Calculated properties

Compound; Space group; System; Functional; Remark; Result
AsOF; P2_1; -; SevenNet-l3i5+D3(BJ) (machine-learned potential); -; V/N 17 Å³/atom
ordered Sc0.25Ga0.25Al0.5N; P3m1; -1% uniaxial strain along [0001]; DFT (r2SCAN); without LO-TO splitting; highest Γ-point phonon frequency 790 1/cm
Sc2RhNi; P4/mmm; -; MACE-MPA-0 (machine-learned potential); -; "elastic stiffness constant C44 43.66 GPa; isotropic Poisson ratio (VRH) 0.326; isotropic aggregate VP 5.435 km s⁻¹; transverse elastic wave velocity in the polycrystal 2.764 km s⁻¹; Debye temperature from elastic constants 363.1 K"
NaH3N3C3O3Cl; R3m; -; r2SCAN+D4; without LO-TO splitting; highest Γ-point phonon frequency 3301 1/cm
Y5Si2O12; C2/m; -; DFT (PBEsol); -; density of electronic states g(E) within roughly 0.4 eV on either side of the Fermi level 0.528 states/eV per atom
D022 VNi3; -; -0.8% uniaxial strain along [001]; MEAM (force field); -; "ΔE vs. the undeformed cell 0.573 meV per atom; σ (uniaxial, tension positive) -1.856 GPa"
BeCdSe2; Cm; at 1 GPa; DFT (PBEsol); without LO-TO splitting; highest Γ-point phonon frequency 512 1/cm
Cu2Si; R-3m; -; hybrid DFT (HSE06); -; "density of electronic states g(E) within roughly 0.2 eV on either side of the Fermi level 0.189 states/eV per atom; arithmetic mean of the Voigt and Reuss shear moduli 35.46 GPa; aggregate Young's modulus Y (VRH) 96.88 GPa; elastic stiffness constant C11 175.8 GPa; elastic stiffness constant C12 100.6 GPa; elastic stiffness constant C13 78.61 GPa"